compound, method, remark, result
SrNb₂O₆(010)/CuAlSe₂(110) junction, r²SCAN+rVV10 with HSE06 band edges, -, hole barrier from SrNb₂O₆ into CuAlSe₂ -2.86 eV; electron barrier from CuAlSe₂ into SrNb₂O₆ -0.664 eV
LaBr₃(10-10)/TiO₂(101) (P4₂/mnm) junction, r²SCAN+rVV10 with HSE06 band edges, -, hole barrier from LaBr₃ into TiO₂ 0.318 eV; electron barrier from TiO₂ into LaBr₃ 1.35 eV
PbS(100)/BaZnO₂(01-12) junction, r²SCAN+rVV10 with HSE06 band edges, -, hole barrier from PbS into BaZnO₂ 1.79 eV; electron barrier from BaZnO₂ into PbS -1.75 eV
P4mm BaTiO3(110) on Fm-3m KI(110), r²SCAN+rVV10 with HSE06 band edges, -, hole barrier from BaTiO₃ into KI -0.808 eV; electron barrier from KI into BaTiO₃ -2.23 eV
P4/nmm BaHfN2(001) on F-43m InP(100), r²SCAN+rVV10 with HSE06 band edges, -, hole barrier from BaHfN₂ into InP -0.888 eV; electron barrier from InP into BaHfN₂ -0.128 eV
"RbN₃(112)/Cu₂HgSiTe₄(110) junction, coincidence cell 2", r²SCAN+rVV10 with HSE06 band edges, -, hole barrier from RbN₃ into Cu₂HgSiTe₄ -1.97 eV; electron barrier from Cu₂HgSiTe₄ into RbN₃ 2.90 eV
"BeO(10-10)/RuTe₂(111) junction, coincidence cell 2", r²SCAN+rVV10 with HSE06 band edges, -, hole barrier from BeO into RuTe₂ -2.66 eV; electron barrier from RuTe₂ into BeO 6.24 eV
AgBr(100)/CaSe(100) junction, r²SCAN+rVV10 with HSE06 band edges, -, hole barrier from AgBr into CaSe -0.153 eV; electron barrier from CaSe into AgBr -1.06 eV
P43212 ZnP2(001) on Fm-3m Rb2SnCl6(100), r²SCAN+rVV10 with HSE06 band edges, -, hole barrier from ZnP₂ into Rb₂SnCl₆ 2.63 eV; electron barrier from Rb₂SnCl₆ into ZnP₂ 0.978 eV
"CaHBr(001)/Si(100) junction, coincidence cell 2", r²SCAN+rVV10 with HSE06 band edges, -, hole barrier from CaHBr into Si -2.38 eV; electron barrier from Si into CaHBr 1.66 eV
Fm-3m CaO(100) on P63/mmc MoSe2(0001), r²SCAN+rVV10 with HSE06 band edges, -, hole barrier from CaO into MoSe₂ -0.318 eV; electron barrier from MoSe₂ into CaO 3.59 eV
Pnna SnWO4(110) on P-1 HfZrO4(101) [baddeleyite (-101)], r²SCAN+rVV10 with HSE06 band edges, -, hole barrier from SnWO₄ into HfZrO₄ 2.52 eV; electron barrier from HfZrO₄ into SnWO₄ -1.07 eV
SrBiO₃(10-1)/FeSi(110) junction, r²SCAN+rVV10 with HSE06 band edges, -, hole barrier from SrBiO₃ into FeSi -0.443 eV; electron barrier from FeSi into SrBiO₃ -0.809 eV
BeO(10-10)/VS₄(11-1) junction, r²SCAN+rVV10 with HSE06 band edges, -, hole barrier from BeO into VS₄ -2.91 eV; electron barrier from VS₄ into BeO 5.12 eV
SiC₂N₄(100)/YTaO₄(11-1) junction, r²SCAN+rVV10 with HSE06 band edges, -, hole barrier from SiC₂N₄ into YTaO₄ 1.07 eV; electron barrier from YTaO₄ into SiC₂N₄ 0.996 eV
P63mc CdSe(10-10) on P21/c La2Si2O7(100), r²SCAN+rVV10 with HSE06 band edges, -, hole barrier from CdSe into La₂Si₂O₇ 2.27 eV; electron barrier from La₂Si₂O₇ into CdSe -3.22 eV
AlSb(100)/BiOI(001) junction, r²SCAN+rVV10 with HSE06 band edges, -, hole barrier from AlSb into BiOI 1.95 eV; electron barrier from BiOI into AlSb 1.50 eV
CaMg₂Sb₂(10-11)/CaAgAs(10-10) junction, r²SCAN+rVV10 with HSE06 band edges, -, hole barrier from CaMg₂Sb₂ into CaAgAs -1.06 eV
R-3m AgInO2(01-12) on Pm-3m SrTiO3(110), r²SCAN+rVV10 with HSE06 band edges, -, hole barrier from AgInO₂ into SrTiO₃ 0.917 eV; electron barrier from SrTiO₃ into AgInO₂ -0.801 eV
"CdBr₂(0001) [4H polytype]/CaF₂(111) junction, coincidence cell 2", r²SCAN+rVV10 with HSE06 band edges, -, hole barrier from CdBr₂ into CaF₂ 1.73 eV; electron barrier from CaF₂ into CdBr₂ -3.87 eV
R-3m NaYS2(0001) on I41/amd LuVO4(100), r²SCAN+rVV10 with HSE06 band edges, -, hole barrier from NaYS₂ into LuVO₄ 3.47 eV; electron barrier from LuVO₄ into NaYS₂ 2.23 eV
R-3m Sr3V2O8(01-15) on I-42d CuAlSe2(103), r²SCAN+rVV10 with HSE06 band edges, -, hole barrier from Sr₃V₂O₈ into CuAlSe₂ -3.71 eV; electron barrier from CuAlSe₂ into Sr₃V₂O₈ -0.789 eV
RbIO₃(11-20)/hexagonal MoTe₂(0001) junction, r²SCAN+rVV10 with HSE06 band edges, -, hole barrier from RbIO₃ into MoTe₂ -1.72 eV; electron barrier from MoTe₂ into RbIO₃ 0.664 eV
Mg₂NF(001)/DyNiSb(100) junction, r²SCAN+rVV10 with HSE06 band edges, 4f levels left out, hole barrier from Mg₂NF into DyNiSb -1.85 eV; electron barrier from DyNiSb into Mg₂NF 1.39 eV